When scheelite-type SmVO4 is calculated with DFT-PBEsol, the ΔEf is -3.04 eV atom⁻¹.
When Ti3Mo2Cd (P-3m1) is calculated with DFT-r2SCAN, the ΔEf is -0.03 eV atom⁻¹.
We ran Boltzmann equation in PET-MAD, on a structure that the potential relaxed and DFT didn't on La4O5S (P-3m1) (temperature: 300) and found that its off-diagonal share of the lattice thermal conductivity at room temperature in an MLIP-based BTE calculation is 10 %, its proportion of heat-carrying phonon scattering due to 4-phonon interactions at room temperature (Peierls-Boltzmann equation, machine-learning force field) is 15 % and its thermal-conductivity-weighted median phonon mean free path at room temperature from the BTE with a machine-learning interatomic potential is 7.3 nm.
We ran DFT-r2SCAN on BaPb3Sn2 (P-3m1) (wavelength: 689, thickness: 10) and found that its minimum principal-axis plasma energy ħω_p,min is 2.72 eV, its median-to-maximum ratio of the plasma frequencies along the three principal axes is 1, its 689 nm reflectivity is 66 %, its localized surface plasmon resonance quality factor −ε1/ε2 at 689 nm is 0.30, its perceptual lightness L* is 87 and its a* is -1.
We ran linear response in PBEsol on Sr2GaSn (Amm2) and found that its dimensionless e-ph coupling constant is 0.22.
We ran DFT-r2SCAN on TiPt3 (I4/mmm) and found that its theoretical density is 17.28 g/cm³, its ΔE vs. competing phases is 37 meV per atom and its total DOS at the Fermi energy is 0.50 per eV per atom.
When KMgBS3 (P213) is calculated with a learned potential, quasi-harmonic to first order, on a structure that the potential relaxed and DFT didn't, the MLIP-predicted CLTE at room temperature, averaged over the three axes is 20.8 ×10⁻⁶ K⁻¹, the average Grüneisen parameter at room temperature from a machine-learning potential is 1.35, the αV KT (300 K, ML potential) is 1.97 MPa/K, the a-axis CTE at room temperature (MLIP) is 20.8 ×10⁻⁶ K⁻¹, the b-axis CTE at room temperature (ML potential) is 20.8 ×10⁻⁶ K⁻¹ and the coefficient of linear thermal expansion parallel to c at room temperature (machine learning force field) is 20.8 ×10⁻⁶ K⁻¹.
When CaAu (Cmcm) is calculated with DFT-r2SCAN, the bandwidth of hyperbolic dispersion is 0.00 eV, the chroma C* is 15, the perceptual lightness L* is 73, the a* is 14, the CIE 1976 colour parameter b* is 6 and the minimum principal-axis plasma energy ħω_p,min is 4.07 eV.
We ran r2SCAN, of the electrons alone on AgSCN (C2/m) and found that its birefringence magnitude is 0.470 and its index of refraction is 1.970.
We ran r2SCAN, from the Fermi surface on ScFeGe (P-62m) and found that its mean intraband plasma frequency is 0.59 eV.
When ZnBeGeO4 (Pnma) is calculated with DFT-r2SCAN, the theoretical density is 5.37 g/cm³, the ΔE vs. competing phases is 49 meV per atom and the cohesive energy (E_coh) is 5.01 eV atom⁻¹.
We ran at 0 K, r2SCAN on Li2ZnSiO4 (Pmn21) and found that its max. clamped EO coefficient rij is 1.31 pm/V, its max. n³r^S/ε (ε parallel to the field) is 0.96 pm/V and its constant-strain EO figure of merit n³r in the most favorable direction is 6.5 pm/V.